DFT results

We ran rev-vdW-DF2 on HfSn2C3 in P3m1 and found that its computed energy gap is 1.27 eV.

When GeSnO4 in P2_1/c is calculated with DFT-r2SCAN, the heat of formation is -1.81 eV/atom.

When BaSnF6 in R-3m (+2% uniaxial strain along [11-20]) is calculated with DFT-r2SCAN, the ε(0) is 8.8.

We ran DFT-PBEsol on In2Se5 in I4/m and found that its Debye temperature derived from elastic moduli is 190.0 K.

We ran optB86b-vdW on CaAu2Si in R-3m and found that its computed energy gap is 0.00 eV.

We ran DFT-HSE06 on Sr2InSi in C2 and found that its computed energy gap is 0.00 eV.

When FrK3I4 in Cmmm is calculated with PET-MAD-S 1.6 (machine-learned potential), the polycrystalline shear modulus in the Voigt-Reuss-Hill approximation is 5.61 GPa, the modulus of elasticity (Hill average) is 14.27 GPa, the Poisson's ratio (Voigt–Reuss–Hill average) is 0.273, the speed of sound (longitudinal, polycrystalline) is 2.248 km s⁻¹, the polycrystalline transverse sound velocity is 1.257 km s⁻¹ and the Debye temperature derived from elastic moduli is 113.4 K.

We ran DFT (LDA) on Mn3ZnC in Pm-3m (remark: doubtful) and found that its mean atomic volume is 10.4 Å³ per atom.